Calculated properties

| compound | space group | system | theory | ionisation energy [eV] |
|---|---|---|---|---|
| TeAsI | P21/m | ultrathin sheet, 4-layer-thick film | r²SCAN+D3(BJ) | 5.54 |